Q: What does DFT-r2SCAN give for CdPd2P2O8 in Fddd, No. 70?
A: The per-atom electron population of the occupied O(2p) states is 5.0 and the centre of gravity of the occupied O 2p states with respect to the top of the valence band is -4.79 eV.

Q: What does DFT-r2SCAN give for Pt12Sr2Ge7 in P-6, No. 174?
A: The per-atom electron population of the occupied Pt(5d) states is 9.1, the mean energy of the filled platinum 5d states measured from the Fermi level is -3.71 eV, the per-atom electron population of the occupied Ge(4s) states is 1.5, the mean energy of the filled germanium 4s states measured from the Fermi level is -9.63 eV, the per-atom electron population of the occupied Ge(4p) states is 2.9 and the mean energy of the filled germanium 4p states measured from the Fermi level is -4.61 eV.